Computed values

acac loss from adsorbed Ru(acac)2(CO)2, giving Ru(acac)(CO)2* and acac*, over Ru(0001) at a precoverage of 3.8 NH per nm² (1.59 nm² cell, acac: acetylacetonate) was studied in optB88-vdW//rev-vdW-DF2 (remark: the same calculation in rev-vdW-DF2 missed its lab check on clean surfaces' barriers; any barrier to entering the layer is left out; DFT didn't follow the whole path), where its transition-state energy referenced to the vapor-phase reactant equals -1.52 eV.